Simulation summary

| crystal | symmetry | case | experimental value | functional | remark | result |
|---|---|---|---|---|---|---|
| lead tin sulfide Pb₃SnS₄ | Cmmm, no. 65 | on the lattice of Pb3SnSe4 | - | r²SCAN | - | calculated minimum vertical band gap 0.543 eV |
| tin rhenium selenide SnReSe₄ | C2/m, no. 12 | - | - | LDA | doubtful: it includes the strain energy of another functional's geometry | ΔH_f -0.14 eV atom⁻¹ |
| Cu2MnSiS3Se | Cm | at 7.5 GPa | - | HSE | - | magnetic moment per atom 0.62 μB/atom |
| ordered Cd₀.₄Zn₀.₆Se₀.₆Te₀.₄ | R3m, no. 160 | at 1 GPa | - | GGA-PBEsol | - | volume 26.4 Å³ per atom |
| sodium cobalt oxide Na₄Co₇O₁₆ | P2₁, no. 4 | - | - | HSE | - | magnetic moment per atom 0.41 μB/atom |
| intermetallic Cu₂NiSn₃ | Cmmm, no. 65 | - | - | HSE | - | frequency of the lowest Γ-point optical mode (negative values denote imaginary frequencies) 55.33 1/cm |
| hexagonal cesium vanadium trichloride | P6₃/mmc, no. 194 | - | ordered moment 1.97 μB (CsNiCl3 type, for V) | LDA | - | largest local spin magnetic moment μ_spin 2.175 μB |
| TaMoCo4 | P-3m1 | - | - | GGA-PBEsol | - | spin polarisation near the Fermi level -3.17 %; shear modulus (VRH average) 122.4 GPa; elastic constant C11 470.3 GPa; elastic constant C12 173.3 GPa; elastic constant C13 176.8 GPa; elastic constant C33 478.4 GPa |
| hafnium trisulfide | P2₁/m, no. 11 | -3% uniaxial strain along [100] | - | rev-vdW-DF2 | - | volume 19.8 Å³ per atom |
| intermetallic NbCo₄Pt | F4̄3m, no. 216 | - | - | GGA-PBEsol | - | ΔH_f -0.23 eV atom⁻¹ |
| Pb5Se4Te | P3m1 | - | - | GGA-PBEsol | - | ΔH_f -0.36 eV atom⁻¹ |
| Sc₅AsTe₄ | Immm, no. 71 | - | - | HSE | - | D(E) averaged from about 0.2 eV below to about 0.2 eV above E_F 0.563 states/eV per atom |
| PS₂ | P3̄m1, no. 164 | - | - | r2SCAN+D3(BJ) | - | ΔH_f -0.10 eV atom⁻¹ |
| PdSiSe | Pca2₁, no. 29 | - | - | r²SCAN | - | ΔH_f -0.47 eV atom⁻¹ |
| potassium nickel chloride K₂NiCl₅ | I4mm, no. 107 | - | - | r2SCAN+SOC | - | largest local spin magnetic moment μ_spin 0.842 μB; highest atom-resolved orbital moment m_L in absolute value 0.020 μB |
| ordered RbTe₀.₇₅Se₀.₂₅ | Pm, no. 6 | - | - | revTPSS | - | volume 39.0 Å³ per atom |